Calculated properties

orthorhombic W2NiPt3(110) surface [Pmmn] | PET-MAD, on structures that it relaxed and DFT didn't (remark: on (110), with the saddle 0.45 eV below the gas) | dissociative adsorption barrier of gas-phase H2O (MLIP, on MLIP-relaxed structures): 0.00 eV
trigonal Rh2Ir2Cu(0001) surface [P-3m1] | PET-MAD, on structures that it relaxed and DFT didn't (remark: on the Ir side of (0001), next to Ir) | dissociative adsorption barrier of gas-phase H2O (MLIP, on MLIP-relaxed structures): 0.33 eV | ΔE‡(H2O* dissociation, MLIP//MLIP): 0.76 eV | MLIP transition-state energy for H2O dissociation on MLIP-relaxed structures: 0.33 eV | E_ads(dissociated H2O, adjacent fragments, MLIP//MLIP): -0.12 eV
monoclinic InVO2(001) surface [C2/m] | PET-MAD, on structures that it relaxed and DFT didn't (remark: on (001), nearest to In) | dissociative adsorption barrier of gas-phase H2O (MLIP, on MLIP-relaxed structures): 1.40 eV | ΔE‡(H2O* dissociation, MLIP//MLIP): 1.68 eV | MLIP transition-state energy for H2O dissociation on MLIP-relaxed structures: 1.40 eV